BaSrTi2O6 [R3m]
functional: DFT (PBEsol)
remark: doubtful
direction-averaged hole mass mh (harmonic mean): 1.357 m0